r2SCAN+rVV10 predicts that tetrakis(dimethylamido)hafnium adsorbed on a full inhibitor layer of phenol (bound by phenol → C6H5O* + ½ H2; 2.7 per nm²), less one molecule per cell, on bare W(110) (1.48 nm² cell) (remark: not checked against measurements; its electronic state is in doubt) has a molecular adsorption energy (negative if bound) of -1.10 eV.